Simulation summary

When the recoil ejection of SiI from the surface of Si(100)-(2×1):H surface (one H per dimer atom) after substitution of I for H at 0.8 sites/nm² (1.18 nm² cell, 0 K, one simulation of a 33.0 eV kick along the outward normal to the whole SiI unit, which is anchored by 3 Si-Si bonds and whose Si sits 2.29 Å below the top atom) is calculated with r2SCAN molecular dynamics, the normal component of the SiI kinetic energy after 8.33 fs is 32.02 eV, the normal component of the SiI kinetic energy after 16.8 fs is 29.87 eV, the normal component of the SiI kinetic energy after 25.36 fs is 27.76 eV, the normal component of the SiI kinetic energy after 34.02 fs is 26.39 eV, the normal component of the SiI kinetic energy after 42.8 fs is 25.40 eV and the normal component of the SiI kinetic energy after 51.72 fs is 24.54 eV.